Calculated properties

r2SCAN+rVV10 run on otherwise bare AlAs(110) surface, reaction PH2* → PH* + H* (decomposition of an adsorbed fragment; the group's H moves to a surface Al atom that is two bonds from its site, and its P atom bonds to a surface As atom that is three or more bonds from its site) at two bonded surface atoms (Al-PH2 and As-H), 1.36 nm² cell finished: length of the new H-Al bond in the product = 1.59 Å, length of the new P-As bond in the product = 2.41 Å
r2SCAN+rVV10 run on 6-coordinate surface site on α-AlF3(01-12), ligand transfer F* + AlH(CH3)2 → H* + AlF(CH3)2, which hands H to a top Al atom (originally bonded to 6 F), 1.92 nm² cell finished: length of the new H-Al bond in the product = 1.57 Å